DFT results

1. Cs₂FeBrF₆ (space group I4/mmm, tetragonal), -1.2% uniaxial deformation along [110]: HSE12 computed band gap 3.64 eV
2. LaRu₂Si (space group Cmcm, orthorhombic), under 16 GPa: PET-MAD-S 1.6 (machine-learned potential) mean atomic volume 17.2 Å^3/atom
3. CrFe₅Al₂ (space group I4/mmm, tetragonal), +1.2% uniaxial deformation along [001]: PET-OMat-S (machine-learned potential) E_strain 0.803 meV atom⁻¹, uniaxial stress (tension positive) 1.788 GPa
4. CoPdAs (space group P4/nmm, tetragonal): r2SCAN-L mean atomic volume 14.0 Å^3/atom